Relaxed structures from a DFT study of N on Te's site at the Cd core of the 30° Shockley partial in CdTe (F-43m)

They can include metastable forms and reference structures, such as a clean host or a free molecule. Learned potentials proposed many of the starting structures, and made any amorphous part.

The defect in the dipole's cell (Cd288NTe287, charge -1), relaxed in r2SCAN:
576
Lattice="24.8616 -22.7179 1.0841 23.4425 22.7179 -1.3517 0 0 18.5481" pbc="T T T"
Cd 33.179 11.857 -0.662
Te 30.521 10.866 -0.554
Cd 17.077 11.774 -0.558
Te 17.109 14.634 -0.554
Te 27.89 7.076 -0.459
Cd 22.489 7.999 -0.455
Cd 30.554 8.035 -0.532
Te 22.474 10.846 -0.493
Cd 25.154 11.797 -0.493
Te 25.168 14.638 -0.465
Cd 19.801 15.564 -0.474
Cd 27.849 15.603 -0.506
Te 19.861 18.415 -0.385
Te 27.892 18.439 -0.42
Cd 22.557 19.373 -0.37
Cd 27.976 4.239 -0.347
Cd 25.536 0.466 -0.15
Te 30.969 -0.502 -0.097
Cd 17.452 0.379 -0.06
Te 20.357 -4.253 0.125
Cd 23.018 -3.311 0.054
Cd 31.088 -3.339 0.111
Te 17.763 -8.049 0.346
Cd 36.557 -6.959 0.346
Te 36.538 -4.067 0.253
Cd 15.045 -3.249 0.344
Cd 33.666 0.269 0.37
Cd 12.416 -7.083 0.615
Cd 39.275 -3.303 0.618
Te 9.737 -8.044 0.733
Te 12.399 -4.285 0.688
Cd 7.131 -3.285 0.849
Te 47.553 -0.497 0.862
Cd 44.898 0.462 0.931
Te 7.226 -0.45 0.966
Te 39.309 -0.441 0.968
Cd 4.588 0.5 1.089
Te 4.867 3.335 1.327
Cd 7.59 4.262 1.336
Cd 39.852 4.28 1.358
Te 7.653 7.117 1.438
Te 39.89 7.102 1.421
Cd 10.369 8.003 1.548
Te 13.116 3.186 1.615
Cd 34.535 8.109 1.632
Te 34.531 10.923 1.647
Cd 13.058 11.841 1.629
Cd 36.701 0.481 1.701
Te 37.197 3.282 1.678
Te 15.756 7.05 1.727
Cd 15.775 4.181 1.78
Cd 31.995 4.247 1.84
Te 31.905 7.077 1.777
Cd 18.438 7.983 1.815
Te 18.437 10.842 1.766
Te 26.503 10.861 1.826
Cd 21.12 11.78 1.823
Cd 29.179 11.816 1.772
Te 21.146 14.63 1.844
Te 29.18 14.649 1.806
Te 21.268 3.303 1.932
Te 23.86 7.077 1.871
Cd 26.534 8.022 1.856
Cd 23.831 15.582 1.858
Te 23.885 18.425 1.942
Cd 26.573 19.398 1.907
Cd 13.595 0.312 1.99
Te 29.337 3.275 1.96
Cd 23.938 4.235 1.964
N 34.825 -0.443 2.115
Te 26.882 -0.491 2.181
Cd 29.543 0.434 2.176
Cd 21.521 0.473 2.17
Cd 35.029 -2.63 2.254
Te 18.879 -0.482 2.255
Cd 24.389 -18.442 2.449
Te 24.381 -4.259 2.377
Te 32.571 -4.149 2.408
Cd 19.009 -3.307 2.45
Cd 27.054 -3.323 2.363
Te 21.705 -19.425 2.53
Te 24.473 -15.603 2.531
Cd 27.161 -14.641 2.501
Te 27.194 -11.795 2.521
Cd 29.88 -10.835 2.534
Te 21.778 -8.039 2.541
Te 29.896 -7.983 2.485
Cd 24.451 -7.093 2.48
Cd 32.589 -7.017 2.535
Cd 19.126 -14.658 2.632
Te 35.242 -11.844 2.612
Cd 21.805 -10.871 2.569
Te 37.926 -8.001 2.638
Te 16.372 -4.289 2.627
Te 19.131 -11.831 2.669
Cd 16.42 -7.101 2.673
Cd 40.625 -7.111 2.836
Cd 13.769 -10.864 2.852
Te 13.754 -8.052 2.915
Te 40.666 -4.253 2.92
Cd 43.376 -3.353 3.014
Cd 11.122 -3.28 3.034
Cd 8.41 -7.084 3.06
Te 8.437 -4.263 3.149
Te 43.503 -0.5 3.219
Cd 40.853 0.497 3.214
Te 11.186 -0.474 3.328
Cd 8.575 0.536 3.267
Te 3.249 -0.476 3.399
Cd 0.598 0.48 3.453
Te 8.945 3.348 3.661
Te 41.164 3.298 3.651
Cd 38.578 8.096 3.744
Cd 33.751 0.295 3.887
Cd 11.716 4.189 3.862
Cd 35.842 4.381 3.927
Te 11.697 7.059 3.889
Te 35.899 7.181 3.937
Cd 14.392 7.98 4.04
Te 14.396 10.857 3.958
Cd 33.181 11.859 3.974
Te 33.327 3.169 4.121
Te 17.211 3.288 4.143
Te 19.815 7.074 4.148
Cd 30.56 8.028 4.099
Te 22.475 10.853 4.146
Te 30.524 10.861 4.084
Cd 17.082 11.786 4.078
Cd 25.155 11.8 4.148
Te 17.107 14.645 4.074
Cd 27.85 15.605 4.132
Cd 19.883 4.225 4.241
Te 27.892 7.079 4.175
Cd 22.494 8.007 4.186
Te 25.169 14.641 4.174
Cd 19.8 15.569 4.162
Te 19.862 18.421 4.243
Te 27.892 18.441 4.215
Te 25.315 3.298 4.293
Cd 27.978 4.243 4.253
Cd 22.559 19.378 4.267
Te 31.023 -0.469 4.44
Te 14.906 -0.503 4.5
Te 22.885 -0.476 4.5
Cd 25.541 0.468 4.493
Cd 17.528 0.475 4.577
Cd 28.403 -18.437 4.734
Te 28.439 -4.247 4.686
Te 36.547 -4.053 4.653
Cd 23.028 -3.308 4.691
Cd 31.113 -3.3 4.692
Te 25.705 -19.403 4.76
Cd 20.398 -18.443 4.848
Te 28.491 -15.591 4.815
Cd 31.191 -14.651 4.843
Cd 25.835 -10.865 4.836
Te 25.818 -8.025 4.798
Cd 28.499 -7.088 4.791
Te 20.371 -4.259 4.768
Te 20.46 -15.612 4.937
Cd 23.14 -14.65 4.851
Te 23.154 -11.814 4.882
Te 31.221 -11.796 4.852
Cd 33.918 -10.868 4.926
Te 33.932 -7.998 4.856
Cd 20.433 -7.085 4.863
Cd 36.582 -6.921 4.9
Cd 15.027 -3.283 4.944
Cd 17.798 -10.869 4.995
Te 17.771 -8.05 4.985
Te 15.12 -11.806 5.157
Cd 39.235 -3.383 5.24
Cd 12.418 -7.093 5.25
Te 12.395 -4.286 5.347
Te 9.736 -8.041 5.372
Cd 7.134 -3.289 5.479
Te 47.545 -0.493 5.49
Cd 44.886 0.467 5.538
Te 7.24 -0.453 5.59
Te 39.58 -0.505 5.59
Cd 4.601 0.501 5.722
Cd 12.495 0.308 5.828
Te 4.876 3.335 5.963
Cd 7.605 4.257 5.993
Cd 39.932 4.371 5.976
Te 7.657 7.113 6.081
Te 39.927 7.177 6.055
Cd 37.208 0.761 6.202
Te 13.031 3.176 6.181
Cd 10.378 7.984 6.227
Te 37.238 3.52 6.275
Cd 34.537 8.104 6.262
Te 34.533 10.919 6.281
Cd 13.05 11.852 6.252
Cd 15.743 4.087 6.438
Cd 31.999 4.191 6.425
Te 15.733 6.987 6.367
Te 31.92 7.038 6.396
Te 18.425 10.825 6.402
Cd 29.181 11.812 6.408
Te 29.177 14.645 6.444
Te 23.865 7.08 6.51
Cd 18.406 7.96 6.455
Cd 26.539 8.02 6.493
Te 26.505 10.858 6.465
Cd 21.108 11.771 6.462
Te 21.14 14.624 6.479
Cd 23.826 15.579 6.495
Cd 26.575 19.395 6.545
Te 34.812 -0.495 6.634
Te 21.28 3.304 6.575
Te 29.335 3.285 6.579
Cd 23.948 4.239 6.602
Te 23.884 18.424 6.579
Cd 29.616 0.461 6.738
Te 26.939 -0.478 6.8
Cd 21.53 0.472 6.807
Te 18.889 -0.473 6.889
Te 24.396 -4.245 7.015
Te 32.519 -4.236 7.031
Cd 27.069 -3.312 6.994
Cd 35.233 -3.321 7.029
Cd 24.382 -18.447 7.081
Cd 27.152 -14.652 7.133
Te 29.859 -8.023 7.117
Cd 24.464 -7.08 7.114
Cd 18.994 -3.303 7.07
Te 21.698 -19.423 7.157
Te 24.465 -15.608 7.163
Te 27.178 -11.809 7.154
Cd 21.825 -10.851 7.206
Cd 29.865 -10.87 7.166
Te 21.791 -8.022 7.181
Te 37.913 -7.991 7.235
Cd 32.543 -7.084 7.157
Cd 19.17 -14.62 7.267
Te 35.242 -11.857 7.254
Te 19.149 -11.8 7.308
Cd 16.42 -7.084 7.301
Te 16.359 -4.277 7.258
Cd 13.77 -10.861 7.486
Cd 40.618 -7.134 7.475
Te 40.671 -4.271 7.542
Te 13.757 -8.048 7.552
Cd 43.384 -3.36 7.646
Cd 8.405 -7.087 7.701
Cd 11.081 -3.223 7.664
Te 8.421 -4.268 7.789
Te 43.579 -0.512 7.875
Cd 8.639 0.427 7.907
Cd 40.966 0.524 7.895
Te 3.251 -0.477 8.028
Cd 0.597 0.478 8.081
Te 11.23 -0.489 8.153
Te 8.925 3.284 8.309
Te 41.175 3.326 8.284
Cd 38.588 8.116 8.385
Cd 11.698 4.046 8.52
Te 11.703 6.965 8.54
Cd 35.866 4.413 8.612
Te 35.903 7.212 8.582
Te 14.382 10.847 8.582
Cd 33.182 11.854 8.609
Cd 14.37 7.969 8.66
Cd 30.573 8.011 8.716
Te 30.529 10.847 8.714
Cd 17.072 11.771 8.712
Te 17.103 14.633 8.712
Te 17.2 3.24 8.79
Te 33.301 3.3 8.813
Te 19.81 7.064 8.78
Te 27.901 7.074 8.81
Cd 22.49 8.001 8.822
Te 22.473 10.849 8.783
Cd 25.153 11.797 8.784
Te 25.165 14.639 8.812
Cd 19.797 15.562 8.797
Cd 27.848 15.601 8.771
Te 25.326 3.295 8.928
Cd 19.857 4.211 8.87
Cd 27.988 4.239 8.897
Te 19.858 18.414 8.882
Te 27.889 18.438 8.856
Cd 22.555 19.371 8.904
Te 14.868 -0.553 8.969
Cd 33.525 0.483 9.012
Te 22.901 -0.471 9.134
Te 30.898 -0.511 9.114
Cd 25.566 0.463 9.108
Cd 17.453 0.382 9.219
Te 28.436 -4.258 9.322
Cd 31.124 -3.351 9.336
Cd 23.025 -3.304 9.325
Te 25.699 -19.405 9.394
Cd 28.398 -18.445 9.366
Te 28.481 -15.599 9.45
Te 25.813 -8.03 9.437
Cd 28.493 -7.1 9.43
Te 20.364 -4.244 9.398
Te 36.606 -4.183 9.43
Cd 20.417 -18.438 9.488
Cd 31.178 -14.661 9.477
Cd 23.151 -14.649 9.491
Te 23.156 -11.814 9.52
Te 31.209 -11.809 9.489
Cd 25.837 -10.868 9.475
Te 33.909 -8.022 9.49
Cd 20.433 -7.07 9.499
Te 20.47 -15.607 9.577
Cd 17.803 -10.852 9.632
Cd 33.905 -10.883 9.559
Te 17.77 -8.034 9.619
Cd 36.594 -7.064 9.566
Cd 15.045 -3.247 9.617
Te 15.124 -11.788 9.796
Cd 12.417 -7.083 9.888
Cd 39.313 -3.382 9.873
Te 9.739 -8.046 10.007
Te 12.399 -4.285 9.962
Cd 7.129 -3.287 10.125
Te 47.574 -0.5 10.136
Te 7.221 -0.451 10.241
Te 39.586 -0.504 10.209
Cd 44.927 0.469 10.205
Cd 4.581 0.496 10.364
Te 4.861 3.331 10.602
Cd 7.586 4.255 10.61
Cd 39.942 4.374 10.622
Te 7.648 7.109 10.712
Te 39.926 7.179 10.694
Cd 10.365 7.991 10.821
Cd 37.221 0.754 10.856
Te 13.115 3.187 10.888
Te 37.245 3.512 10.932
Cd 34.544 8.119 10.916
Te 34.534 10.931 10.924
Cd 13.059 11.807 10.902
Te 15.749 7.057 11.002
Te 18.428 10.845 11.041
Cd 29.188 11.802 11.041
Cd 15.773 4.187 11.054
Cd 31.964 4.261 11.14
Te 23.868 7.075 11.144
Te 31.911 7.088 11.056
Cd 18.434 7.986 11.089
Cd 26.543 8.017 11.129
Te 26.508 10.855 11.099
Cd 21.114 11.781 11.098
Te 21.137 14.632 11.12
Te 29.183 14.638 11.078
Cd 23.825 15.581 11.133
Te 21.278 3.304 11.205
Te 29.327 3.284 11.235
Cd 23.951 4.232 11.236
Te 23.878 18.425 11.22
Cd 26.567 19.396 11.183
Cd 13.592 0.314 11.263
Te 34.838 -0.484 11.444
Cd 21.537 0.474 11.442
Cd 29.561 0.458 11.432
Te 18.891 -0.477 11.528
Te 26.901 -0.488 11.454
Te 24.391 -4.251 11.648
Cd 27.065 -3.322 11.63
Cd 24.389 -18.448 11.723
Te 32.493 -4.259 11.691
Cd 19.012 -3.303 11.723
Cd 35.18 -3.342 11.719
Te 21.703 -19.42 11.803
Te 24.468 -15.61 11.805
Cd 27.155 -14.657 11.774
Te 27.175 -11.814 11.795
Cd 21.823 -10.854 11.842
Cd 29.863 -10.879 11.807
Te 21.785 -8.025 11.814
Te 29.852 -8.031 11.758
Cd 24.458 -7.085 11.752
Cd 32.542 -7.116 11.805
Cd 19.171 -14.62 11.904
Te 35.237 -11.858 11.885
Te 19.147 -11.801 11.943
Te 37.927 -8.037 11.911
Cd 16.424 -7.096 11.947
Te 16.375 -4.285 11.901
Cd 13.774 -10.857 12.129
Cd 40.626 -7.148 12.118
Te 13.757 -8.045 12.19
Te 40.679 -4.283 12.199
Cd 8.411 -7.089 12.335
Cd 43.392 -3.367 12.293
Cd 11.121 -3.282 12.309
Te 8.437 -4.267 12.423
Te 43.574 -0.517 12.514
Cd 8.573 0.533 12.54
Cd 40.96 0.514 12.542
Te 11.185 -0.476 12.602
Te 3.246 -0.477 12.679
Cd 0.593 0.475 12.742
Te 8.943 3.346 12.937
Te 41.17 3.317 12.929
Cd 38.587 8.107 13.032
Cd 11.714 4.188 13.137
Te 11.694 7.058 13.166
Te 35.903 7.2 13.226
Cd 35.864 4.4 13.282
Cd 14.388 7.982 13.32
Te 14.386 10.861 13.251
Cd 33.184 11.854 13.258
Te 17.211 3.29 13.415
Te 19.814 7.074 13.419
Cd 30.567 8.021 13.392
Te 22.475 10.851 13.417
Te 30.528 10.855 13.362
Cd 17.076 11.779 13.359
Cd 25.156 11.797 13.417
Te 17.1 14.64 13.366
Te 25.168 14.639 13.445
Cd 19.796 15.564 13.443
Cd 27.851 15.601 13.401
Te 33.295 3.298 13.483
Cd 19.885 4.224 13.511
Te 27.898 7.075 13.453
Cd 22.495 8.005 13.456
Te 19.854 18.416 13.535
Te 27.891 18.437 13.487
Cd 22.553 19.373 13.549
Te 25.323 3.294 13.57
Cd 27.983 4.241 13.555
Te 14.906 -0.503 13.771
Te 22.902 -0.474 13.775
Te 30.9 -0.512 13.777
Cd 17.529 0.476 13.846
Cd 25.564 0.464 13.777
Cd 33.524 0.493 13.842
Te 25.698 -19.407 14.04
Cd 28.397 -18.446 14.011
Te 20.373 -4.256 14.04
Te 28.426 -4.26 13.962
Cd 31.112 -3.352 14.009
Cd 23.03 -3.306 13.963
Cd 20.412 -18.442 14.133
Te 28.483 -15.601 14.092
Cd 23.145 -14.652 14.13
Cd 31.184 -14.67 14.12
Te 31.208 -11.817 14.129
Cd 25.831 -10.871 14.114
Te 25.806 -8.032 14.075
Te 33.906 -8.04 14.137
Cd 20.436 -7.082 14.139
Cd 28.486 -7.102 14.071
Te 36.599 -4.195 14.081
Te 20.465 -15.611 14.216
Te 23.151 -11.816 14.159
Cd 33.908 -10.906 14.206
Cd 36.586 -7.074 14.221
Cd 15.027 -3.282 14.218
Cd 17.802 -10.863 14.273
Te 17.773 -8.045 14.261
Te 15.123 -11.796 14.436
Cd 12.419 -7.094 14.527
Cd 39.304 -3.381 14.523
Te 9.738 -8.045 14.648
Te 12.395 -4.287 14.622
Cd 7.133 -3.292 14.752
Te 39.56 -0.508 14.843
Te 47.542 -0.497 14.785
Te 7.24 -0.455 14.865
Cd 44.883 0.46 14.869
Cd 4.6 0.499 15
Cd 12.496 0.308 15.101
Te 4.876 3.333 15.239
Cd 7.605 4.255 15.269
Cd 39.924 4.352 15.273
Te 39.922 7.161 15.337
Te 7.656 7.111 15.36
Cd 37.199 0.738 15.544
Te 13.031 3.176 15.455
Cd 10.377 7.981 15.507
Te 37.232 3.5 15.598
Te 15.732 6.987 15.643
Cd 34.541 8.093 15.569
Te 34.534 10.91 15.565
Cd 13.046 11.853 15.557
Cd 15.744 4.087 15.71
Te 31.913 7.057 15.71
Cd 18.406 7.957 15.728
Te 18.426 10.822 15.679
Te 26.504 10.857 15.735
Cd 21.109 11.768 15.735
Cd 29.178 11.814 15.68
Te 29.176 14.646 15.715
Te 21.278 3.302 15.846
Te 23.863 7.078 15.78
Cd 26.537 8.019 15.769
Te 21.142 14.62 15.756
Cd 23.827 15.576 15.768
Cd 26.576 19.393 15.818
Te 29.331 3.286 15.886
Cd 23.947 4.237 15.875
Cd 31.991 4.22 15.85
Te 23.886 18.421 15.855
Te 26.93 -0.48 16.108
Cd 21.529 0.47 16.074
Cd 29.603 0.465 16.115
Te 18.888 -0.476 16.159
Te 34.836 -0.468 16.242
Te 24.387 -4.25 16.29
Te 32.499 -4.246 16.341
Cd 18.994 -3.306 16.344
Cd 27.057 -3.316 16.271
Te 21.692 -19.428 16.449
Cd 24.378 -18.451 16.364
Te 24.46 -15.613 16.445
Cd 27.148 -14.657 16.411
Te 27.172 -11.814 16.432
Cd 29.86 -10.877 16.442
Te 29.849 -8.03 16.395
Cd 24.46 -7.085 16.394
Cd 32.533 -7.093 16.437
Cd 35.201 -3.316 16.373
Cd 19.164 -14.628 16.546
Te 35.241 -11.86 16.54
Cd 21.82 -10.857 16.483
Te 21.786 -8.028 16.458
Te 16.358 -4.279 16.532
Te 19.144 -11.808 16.585
Te 37.903 -7.987 16.591
Cd 16.419 -7.087 16.577
Cd 13.769 -10.865 16.769
Te 13.756 -8.052 16.83
Cd 40.614 -7.131 16.767
Te 40.654 -4.268 16.859
Cd 43.371 -3.362 16.939
Cd 11.082 -3.222 16.938
Cd 8.405 -7.086 16.975
Te 8.422 -4.268 17.061
Te 43.502 -0.511 17.172
Cd 8.64 0.428 17.179
Cd 40.855 0.479 17.24
Te 3.253 -0.479 17.306
Te 11.231 -0.489 17.426
Cd 0.601 0.476 17.368
Te 8.927 3.285 17.585
Te 41.155 3.289 17.576
Cd 38.568 8.082 17.671
Cd 11.7 4.046 17.795
Te 11.705 6.965 17.818
Te 35.894 7.142 17.871
Cd 14.373 7.968 17.939
Te 14.388 10.846 17.872
Cd 35.813 4.333 17.977
Te 33.301 3.118 18.141
Te 17.198 3.237 18.061
Cd 19.855 4.208 18.141
Te 19.81 7.061 18.052
Te 14.866 -0.556 18.241
Te 25.313 3.297 18.206
Te 22.88 -0.478 18.411
Cd 28.401 -18.441 18.642
Te 28.415 -4.263 18.599
Te 25.703 -19.406 18.673
Te 28.484 -15.595 18.726
Te 25.812 -8.035 18.715
Cd 28.493 -7.102 18.714
Cd 20.393 -18.453 18.777
Cd 23.137 -14.658 18.77
Cd 31.18 -14.651 18.754
Te 23.15 -11.822 18.798
Te 31.212 -11.797 18.767
Cd 25.831 -10.873 18.754
Cd 33.907 -10.865 18.84
Te 33.907 -8.001 18.771
Cd 20.425 -7.08 18.776
Te 20.456 -15.621 18.857
Cd 17.791 -10.869 18.91
Te 15.115 -11.818 19.073
